RPBE run on 2-atom silver cluster adsorbed on θ-TaN(0001) whose next N sites are all filled by NH, lowest form found, unreacted with the surface (remark: the same calculation in r2SCAN+rVV10 missed its lab check; an idealized termination) finished: energy gain per atom on clustering of isolated adatoms (positive if clustering is favorable) = 0.65 eV, energy required to detach a single atom from the cluster onto the bare surface as an isolated adatom = 1.30 eV, per-atom energy with the bulk metal as zero = 1.19 eV, average binding energy per atom of the supported cluster, free-atom reference (positive = bound) = 0.82 eV
RPBE run on Ag_5 cluster on TiN(111) with O at 100% of the next-layer N sites, lowest form found, unreacted with the surface (remark: the same calculation in r2SCAN+rVV10 missed its lab check; a cluster changed between flat and heaped in this method; the flat form may be barely stable, or a saddle; an idealized termination; the flat form isn't level) finished: energy gain per atom on clustering of isolated adatoms (positive if clustering is favorable) = 0.75 eV, energy required to detach a single atom from the cluster onto the bare surface as an isolated adatom = 1.38 eV, per-atom energy with the bulk metal as zero = 0.74 eV, average binding energy per atom of the supported cluster, free-atom reference (positive = bound) = 1.28 eV, splitting energy into 3-atom + 2-atom adsorbed clusters = 1.04 eV
r²SCAN+rVV10 run on Pd ad-cluster of 5 atoms on Ta(110), lowest form found, unreacted with the surface (remark: this method missed its lab check) finished: energy gain per atom on clustering of isolated adatoms (positive if clustering is favorable) = 0.05 eV, energy required to detach a single atom from the cluster onto the bare surface as an isolated adatom = 0.08 eV, average binding energy per atom of the supported cluster, free-atom reference (positive = bound) = 5.52 eV, splitting energy into 3-atom + 2-atom adsorbed clusters = 0.17 eV
PBEsol run on 5-atom aluminum nucleus on α-cristobalite SiO2(101) bearing 4.9 single (non-geminal) silanols per nm², lowest form found, unreacted with the surface (remark: the same calculation in r2SCAN+rVV10 missed its lab check; rests on an intact structure that is metastable against reacting with the surface) finished: energy gain per atom on clustering of isolated adatoms (positive if clustering is favorable) = 1.37 eV, per-atom energy with the bulk metal as zero = 1.64 eV, average binding energy per atom of the supported cluster, free-atom reference (positive = bound) = 2.17 eV, splitting energy into 3-atom + 2-atom adsorbed clusters = 2.88 eV
RPBE run on Pd_6 adsorbed on pristine β-Mo2N(001), lowest form found, unreacted with the surface (remark: the same calculation in r2SCAN+rVV10 missed its lab check) finished: energy gain per atom on clustering of isolated adatoms (positive if clustering is favorable) = -0.17 eV, energy required to detach a single atom from the cluster onto the bare surface as an isolated adatom = -0.83 eV, average binding energy per atom of the supported cluster, free-atom reference (positive = bound) = 3.16 eV, splitting energy into 3-atom + 3-atom adsorbed clusters = 0.49 eV
RPBE run on 3-atom Ta cluster on Ru(0001), with a full layer of H in fcc hollows, lowest form found, including any reaction with the surface (remark: the same calculation in r2SCAN+rVV10 missed its lab check; it reacts with the surface, and a lower structure may well be missing) finished: energy gain per atom on clustering of isolated adatoms (positive if clustering is favorable) = 1.15 eV, per-atom energy with the bulk metal as zero = 0.51 eV, average binding energy per atom of the supported cluster, free-atom reference (positive = bound) = 6.97 eV
PBEsol run on adsorbed titanium cluster of 6 atoms on clean α-Al2O3(0001), lowest form found, unreacted with the surface (remark: the same calculation in r2SCAN+rVV10 missed its lab check) finished: energy gain per atom on clustering of isolated adatoms (positive if clustering is favorable) = 1.14 eV, energy required to detach a single atom from the cluster onto the bare surface as an isolated adatom = 1.96 eV, per-atom energy with the bulk metal as zero = 1.07 eV, average binding energy per atom of the supported cluster, free-atom reference (positive = bound) = 4.76 eV, splitting energy into 4-atom + 2-atom adsorbed clusters = 1.58 eV, splitting energy into 3-atom + 3-atom adsorbed clusters = 1.81 eV
PBEsol run on Cu5 supported on H-capped Si(110), with a single H atom per top-layer Si atom, lowest form found, unreacted with the surface (remark: the same calculation in r2SCAN+rVV10 missed its lab check; a larger cell may hold a lower, longer shape; rests on an intact structure that is metastable against reacting with the surface) finished: energy gain per atom on clustering of isolated adatoms (positive if clustering is favorable) = 0.34 eV, energy required to detach a single atom from the cluster onto the bare surface as an isolated adatom = -0.15 eV, per-atom energy with the bulk metal as zero = 1.60 eV, average binding energy per atom of the supported cluster, free-atom reference (positive = bound) = 2.47 eV
RPBE run on Mg ad-cluster of 3 atoms on W(110), lowest form found, unreacted with the surface (remark: the same calculation in r2SCAN+rVV10 missed its lab check; a much lower form may have been missed) finished: energy gain per atom on clustering of isolated adatoms (positive if clustering is favorable) = 0.06 eV, energy required to detach a single atom from the cluster onto the bare surface as an isolated adatom = 0.12 eV, per-atom energy with the bulk metal as zero = -0.49 eV, average binding energy per atom of the supported cluster, free-atom reference (positive = bound) = 1.82 eV
r²SCAN+rVV10 run on Au_5 cluster on monolayer MoS2, lowest form found, unreacted with the surface (remark: this method missed its lab check) finished: energy gain per atom on clustering of isolated adatoms (positive if clustering is favorable) = 1.32 eV, energy required to detach a single atom from the cluster onto the bare surface as an isolated adatom = 1.47 eV, per-atom energy with the bulk metal as zero = 1.46 eV, average binding energy per atom of the supported cluster, free-atom reference (positive = bound) = 2.36 eV, splitting energy into 3-atom + 2-atom adsorbed clusters = 1.51 eV
PBEsol run on Au_2 cluster on the clean m-HfO2(-111) surface, lowest form found, unreacted with the surface (remark: the same calculation in r2SCAN+rVV10 missed its lab check) finished: energy gain per atom on clustering of isolated adatoms (positive if clustering is favorable) = 1.16 eV, energy required to detach a single atom from the cluster onto the bare surface as an isolated adatom = 2.32 eV, per-atom energy with the bulk metal as zero = 1.33 eV, average binding energy per atom of the supported cluster, free-atom reference (positive = bound) = 2.41 eV
r²SCAN+rVV10 run on Mn_6 cluster on an h-BN monolayer, lowest form found, unreacted with the surface (remark: this method missed its lab check) finished: energy gain per atom on clustering of isolated adatoms (positive if clustering is favorable) = 1.37 eV, energy required to detach a single atom from the cluster onto the bare surface as an isolated adatom = 2.20 eV, average binding energy per atom of the supported cluster, free-atom reference (positive = bound) = 1.54 eV, splitting energy into 4-atom + 2-atom adsorbed clusters = 3.43 eV, splitting energy into 3-atom + 3-atom adsorbed clusters = 4.09 eV
r²SCAN+rVV10 run on cluster of 5 Zn atoms on the bare AlN(10-10) surface, lowest form found, unreacted with the surface (remark: this method missed its lab check) finished: energy gain per atom on clustering of isolated adatoms (positive if clustering is favorable) = 0.25 eV, energy required to detach a single atom from the cluster onto the bare surface as an isolated adatom = 0.89 eV, per-atom energy with the bulk metal as zero = 0.36 eV, average binding energy per atom of the supported cluster, free-atom reference (positive = bound) = 1.33 eV, splitting energy into 3-atom + 2-atom adsorbed clusters = 1.16 eV
rev-vdW-DF2 run on cluster of 5 Ag atoms on a 4H-SiC(0001) surface whose top-layer Si atoms are each terminated by a single H, lowest form found, unreacted with the surface (remark: the same calculation in r2SCAN+rVV10 missed its lab check; a cluster changed between flat and heaped in this method; the flat form isn't level) finished: energy gain per atom on clustering of isolated adatoms (positive if clustering is favorable) = 1.16 eV, energy required to detach a single atom from the cluster onto the bare surface as an isolated adatom = 1.37 eV, per-atom energy with the bulk metal as zero = 1.36 eV, average binding energy per atom of the supported cluster, free-atom reference (positive = bound) = 1.41 eV, splitting energy into 3-atom + 2-atom adsorbed clusters = 1.45 eV
RPBE run on cluster of 2 Mo atoms on the bare TiC(100) surface, lowest form found, unreacted with the surface (remark: the same calculation in r2SCAN+rVV10 missed its lab check) finished: energy gain per atom on clustering of isolated adatoms (positive if clustering is favorable) = 0.45 eV, energy required to detach a single atom from the cluster onto the bare surface as an isolated adatom = 0.89 eV, per-atom energy with the bulk metal as zero = 2.05 eV, average binding energy per atom of the supported cluster, free-atom reference (positive = bound) = 3.60 eV
RPBE run on Au ad-cluster of 2 atoms on Cu(111), lowest form found, unreacted with the surface (remark: the same calculation in r2SCAN+rVV10 missed its lab check) finished: energy gain per atom on clustering of isolated adatoms (positive if clustering is favorable) = -0.03 eV, energy required to detach a single atom from the cluster onto the bare surface as an isolated adatom = -0.05 eV, per-atom energy with the bulk metal as zero = 0.03 eV, average binding energy per atom of the supported cluster, free-atom reference (positive = bound) = 2.43 eV